Calculated properties

When *SiFI → *SiF + *I on the Ni/Si-terminated NiSi(111) facet is calculated with optB88-vdW//rev-vdW-DF2 (remark: the same calculation in rev-vdW-DF2 missed its lab check; the surface itself rearranges; an adsorbate has partly split; the saddle has no imaginary mode on a rigid slab; the saddle is mainly another motion than the bond's breaking), the E_a from the adsorbed reactant is 0.17 eV.
When the surface reaction cyclo[CH(CH2CH3)CH2CH2CH2CH2](ads) → cyclo[C(CH2CH3)CH2CH2CH2CH2](ads) + H(ads) on NiAl(110) with mixed Al/Ni termination is calculated with rev-vdW-DF2 (remark: this method missed its lab check; the barrier may be too low, as DFT didn't follow the whole path), the E_a from the adsorbed reactant is 1.51 eV and the saddle-point energy with respect to the gaseous reactant is 0.96 eV.
When the elementary step cyclo[C(CH2CH3)(SiI2)CHCHCHCH]* → C5H4Et* + SiI2* on the silicon-terminated NiSi2(111) surface is calculated with rev-vdW-DF2 (remark: this method missed its lab check; a reactant or product has no intact minimum), the E_a from the adsorbed reactant is 0.87 eV.
We ran optB88-vdW//rev-vdW-DF2 on the reaction SiH4* → SiH3* + H* on Si-terminated tetragonal MoSi2(112) precovered with 7.3 O per nm² (1.24 nm² cell) (remark: the same calculation in rev-vdW-DF2 missed its lab check on clean surfaces' barriers; the surface itself rearranges; the layer rearranges into a lower form than its reference; the layer has a lower arrangement that the search missed; counts from the reactant's rearranged layer; may include a further rebuilding of the surface) and found that its E_a from the adsorbed reactant is 0.69 eV and its transition-state energy relative to the separately adsorbed products is 1.83 eV.
We ran optB88-vdW//rev-vdW-DF2 on breakdown of C2H5 already adsorbed on rhodium (111) into CH3* and CH2* (remark: the same calculation in rev-vdW-DF2 missed its lab check) and found that its E_a from the adsorbed reactant is 1.12 eV.
We ran RPBE//rev-vdW-DF2 on the reaction cyclo[CH(O)CHCHCHCH]* → (Cp)* + O* on Ru(0001) and found that its E_a from the adsorbed reactant is 0.38 eV.
We ran optB88-vdW//rev-vdW-DF2 on SiClF(ads) → SiCl(ads) + F(ads) on C54-TiSi2(131) (Si/Ti termination, a < b < c) (remark: the same calculation in rev-vdW-DF2 missed its lab check) and found that its E_a from the adsorbed reactant is 0.16 eV.
We ran RPBE//rev-vdW-DF2 on the reaction MoCp(CO)2(NO)* → MoCp(CO)(NO)* + CO* on Mo(110) precovered with 11.4 O per nm² (1.75 nm² cell) (remark: the layer rearranges into a higher form than its reference, and a lower one may exist; the layer has a lower arrangement that the search missed; the barrier may be too high, as the path starts above the reactants' lowest state) and found that its E_a from the adsorbed reactant is 1.28 eV and its transition-state energy relative to the separately adsorbed products is 2.08 eV.
When the elementary step SiF2CH3* + * → SiFCH3* + F* on Ir(111) is calculated with optB88-vdW//rev-vdW-DF2 (remark: the same calculation in rev-vdW-DF2 missed its lab check), the E_a from the adsorbed reactant is 1.46 eV.
We ran rev-vdW-DF2 on *SiCl3N(C(CH3)(NCH3))(CH3) → *Me-amd + *SiCl3 on CoSi(100) (Co/Si-term.) (Me-amd: N,N'-dimethylacetamidinate) (remark: this method missed its lab check; a lower, chelated state may have been missed; DFT didn't follow the whole path) and found that its E_a from the adsorbed reactant is 0.20 eV.
When the reaction Al(CH3)(Cp)* → Al(Cp)* + CH3* on Al-terminated Al3Ti(110) is calculated with rev-vdW-DF2 (remark: this method missed its lab check), the E_a from the adsorbed reactant is 0.11 eV.
When the reaction CH2C(C)CH2* → CH2C(C)CH* + H* on Al-terminated RuAl(100) is calculated with RPBE//rev-vdW-DF2, the E_a from the adsorbed reactant is 1.98 eV.
When the reaction Ni(cyclo[C(CHCH3)CHCHCHCH])(EtCp)* → Ni(EtCp)* + cyclo[C(CHCH3)CHCHCHCH]* on Ni(111) is calculated with optB88-vdW//rev-vdW-DF2 (remark: the same calculation in rev-vdW-DF2 missed its lab check), the E_a from the adsorbed reactant is 0.21 eV.
We ran optB88-vdW//rev-vdW-DF2 on *SiBr2Cl2 → *SiBr2Cl + *Cl on TaSi2(10-12) (Si-terminated) (remark: the same calculation in rev-vdW-DF2 missed its lab check) and found that its E_a from the adsorbed reactant is 0.64 eV and its saddle-point energy with respect to the gaseous reactant is 0.05 eV.
When CH3Cl* → CH3* + Cl* on the Si-terminated tetragonal WSi2(112) surface is calculated with optB88-vdW//rev-vdW-DF2 (remark: the same calculation in rev-vdW-DF2 missed its lab check), the E_a from the adsorbed reactant is 0.56 eV and the saddle-point energy with respect to the gaseous reactant is 0.17 eV.
We ran RPBE//rev-vdW-DF2 on SiH2CH2CHCH2* ⟶ SiHCH2CHCH2* + H* at the Ni-terminated (100) facet of δ-phase Ni2Si (lattice constants b < a < c) and found that its E_a from the adsorbed reactant is 0.41 eV.